Compound  Space group  Case  Theory  Volume per atom [A^3/atom]
SnGeSi<sub>2</sub>O<sub>8</sub>  C2  +1.6% uniaxial deformation along [100]  PBE+D3(BJ)  14
GaAlSe3  C2/m  at 1 GPa  PET-MAD-S 1.6 (machine-learned potential)  22